First-principles data

Crystal  Symmetry  Method  Result
Sc₄NiSi₈  Pmm2, #25  r2SCAN  Im ε_inter at ħω = 0.5 eV 74; Im ε_inter at ħω = 0.75 eV 45; Im ε_inter at ħω = 1 eV 31; Im ε_inter at ħω = 1.25 eV 20; Im ε_inter at ħω = 1.5 eV 18; Im ε_inter at ħω = 2 eV 21
Sc2MgAg2Au2In  P-4m2  r2SCAN  Im ε_inter at ħω = 0.5 eV 53; Im ε_inter at ħω = 0.75 eV 43; Im ε_inter at ħω = 1 eV 40; Im ε_inter at ħω = 1.25 eV 25; Im ε_inter at ħω = 1.5 eV 17; Im ε_inter at ħω = 2 eV 9.7
Cs₂SeBr₆  Fm3̄m, #225  r²SCAN+rVV10  number of electrons in occupied 5p states per Cs atom 6.0; barycentre of the filled part of the Cs 5p band referenced to the valence band edge Ev -6.37 eV; number of electrons in occupied 4p states per Se atom 3.2; number of electrons in occupied 4p states per Br atom 5.4; barycentre of the filled part of the Br 4p band referenced to the valence band edge Ev -1.16 eV
LuPS₄  P1̄, #2  r²SCAN+rVV10  calculated min. direct gap 2.49 eV